Computed values

compound	space group	system	theory	electron affinity [eV]
Au5BiS4	P-1	(100) surface, 12.1 Å film	mBEEF	4.91
tetragonal CsAgCl$_{2}$	-	(100) face, film thickness 7.4 Å	MGGAC	2.31